Computed values

PET-OMat-S (machine-learned potential) run on SrCaAu2Si2 in P-3m1 finished: lowest optical phonon at the zone centre (negative if imaginary) = 50.24 cm⁻¹